DFT results

HgH2 (P42/mnm) by DFT (PBEsol) → density ρ 7.695 g cm⁻³, avg. NN distance rNN 1.678 Å, lattice parameter a 5.110 Å, cell length c 3.348 Å, average distance from the Hg site to its 6 nearest neighbors 2.266 Å
CVZr (R3m) by DFT (PBEsol) → density ρ 6.314 g cm⁻³, avg. NN distance rNN 2.111 Å, lattice parameter a 3.139 Å, cell length c 14.26 Å, average distance from the V site to its 3 nearest neighbors 2.021 Å
C15 LaMg2 (Fd-3m) by DFT (PBEsol) → density ρ 3.806 g cm⁻³, avg. NN distance rNN 3.246 Å, lattice parameter a 8.683 Å, average distance from the Mg site to its 6 nearest neighbors 3.070 Å [measured: density = 3.677 g/cm³, a = 8.801 Å (Cu2Mg type)]
TiAgMoAl5 (P4/mmm) by DFT (PBEsol) → density ρ 5.223 g cm⁻³, avg. NN distance rNN 2.734 Å, lattice parameter a 4.045 Å, cell length c 7.510 Å, average distance from the Ag site to its 12 nearest neighbors 2.759 Å
GeMgP2 (R-3m) by r2SCAN meta-GGA → density ρ 3.731 g cm⁻³, avg. NN distance rNN 2.565 Å, lattice parameter a 3.594 Å, cell length c 18.96 Å, average distance from the P site to its 6 nearest neighbors 2.611 Å [measured: GeMgP2 (sphalerite, F-43m): density = 2.92 g/cm³ (298 K, X-ray)]
layered CoLiO2 by DFT (PBEsol) → density ρ 5.149 g cm⁻³, avg. NN distance rNN 1.951 Å, lattice parameter a 2.815 Å, cell length c 13.80 Å, average distance from the Co site to its 6 nearest neighbors 1.908 Å [measured: density = 5.06 g/cm³ (α-NaFeO2 type, theoretical density of the crystal), a = 2.805, c = 14.06 Å (hexagonal layered)]
ordered Sc0.5Al0.5N (R-3m) by DFT (PBEsol) → density ρ 4.259 g cm⁻³, avg. NN distance rNN 2.121 Å, lattice parameter a 3.023 Å, cell length c 29.54 Å, average distance from the Al site to its 6 nearest neighbors 2.087 Å
zincblende CdSe by DFT (PBEsol) → density ρ 5.628 g cm⁻³, avg. NN distance rNN 2.637 Å, lattice parameter a 6.090 Å, average distance from the Cd site to its 4 nearest neighbors 2.637 Å [measured: density = 5.66 g/cm³ (zinc blende), a = 6.05 Å (sphalerite, 298 K)]
AuCu3-type MgPd3 by DFT (PBEsol) → density ρ 9.576 g cm⁻³, avg. NN distance rNN 2.762 Å, lattice parameter a 3.906 Å, average distance from the Mg site to its 12 nearest neighbors 2.762 Å
cubic AsB, -3% biaxial strain parallel to (001) by DFT (PBEsol) → density ρ 5.464 g cm⁻³, avg. NN distance rNN 2.039 Å, minimum first-shell distance around B 2.039 Å, d_max from B to its first coordination shell 2.039 Å, ε⊥ (normal to the (001) plane) 1.574 % [measured: unstrained AsB (zincblende, F-43m): density = 5.22 g/cm³ (300 K)]
CNb2Zr (P63/mmc) by DFT (PBEsol) → density ρ 7.516 g cm⁻³, avg. NN distance rNN 2.408 Å, lattice parameter a 3.106 Å, cell length c 15.29 Å, average distance from the Zr site to its 12 nearest neighbors 3.128 Å
B3 AlP, -0.5% biaxial strain parallel to (001) by DFT (PBEsol) → density ρ 2.356 g cm⁻³, avg. NN distance rNN 2.367 Å, minimum first-shell distance around P 2.367 Å, d_max from P to its first coordination shell 2.367 Å, ε⊥ (normal to the (001) plane) 0.516 % [measured: unstrained AlP (cubic, F-43m): density = 2.4 g/cm³ (300 K)]